DFT results

[r²SCAN] Ca3Lu2C7 [I4/mmm]: enthalpy of formation = -0.21 eV/atom
[r²SCAN+U+rVV10] Cr2F5 [C2/c]: enthalpy of formation = -2.88 eV/atom
[HSE06] Ga2SeS [P-3m1]: theoretical band gap = 2.14 eV
[r²SCAN+rVV10] Na2Li5F7 [P-1]: ρ_calc = 2.64 g cm⁻³, signed distance to the hull of all other phases (positive above) = 62 meV atom⁻¹, crystal binding energy relative to isolated atoms = 4.26 eV/atom
[r²SCANh] Ba2H3Cl [P-3m1]: volume = 20.6 Å³ per atom
[r²SCAN] CsLuSe2 [P63/mmc]: volume = 31.3 Å³ per atom
[r²SCAN] Mg2In2Pb [I4/mmm]: volume = 24.7 Å³ per atom
[r²SCAN] CrCoSiP [P21], no spin: ρ_calc = 6.30 g cm⁻³, crystal binding energy relative to isolated atoms = 4.35 eV/atom, total density of states (TDOS) at EF = 0.35 per eV per atom
[r²SCAN] Lu7P3S6 [P-31m], spin polarization neglected: modulus of rigidity = 49 GPa, elastic modulus = 117 GPa
[r²SCAN+U] CrWI2Cl4 [P-1]: max. atomic moment = 2.77 μ_B, magnetization = 0.00 T, magnetic energy difference ΔE = E_other − EFM (lowest-energy other order) = -70 meV per magnetic atom
[r²SCAN] TmRuGa3 [Pm-3m] (remark: 4f moments left out): magnetic moment = 0.00 Bohr magnetons per atom
[r²SCAN+rVV10] manganese(III) bromide [R-3c]: max. atomic moment = 3.92 μ_B, magnetization = 0.46 T, magnitude of the spin polarization at the Fermi level = 100 %, magnetic energy difference ΔE = E_other − EFM (lowest-energy other order) = 25.4 meV per magnetic atom
[r²SCAN+rVV10] LiCu2TaTe4 [P-42m]: volume = 26.9 Å³ per atom
[PBE] NbSiAs [P4/nmm]: modulus of rigidity = 101 GPa, elastic modulus = 247 GPa
[r²SCAN] VRe5B3 [Fmm2]: incompressibility = 380 GPa
[r²SCAN+U] NiHfF6 [Fm-3m]: volume = 15.9 Å³ per atom